## nadorite (PbSbO₂Cl), Cu at the Pb position, 1 in 6
r2SCAN results
net spin moment of the cell: 1 μB
largest spin moment on one atom: 0.650 μB

## tetragonal PbSn₄Te₅ in I4/mmm, Sb at the Sn position (site 2 of 2), 12.5% Sb
r2SCAN results
remark: doubtful
net spin moment of the cell: 1 μB
largest spin moment on one atom: 0.273 μB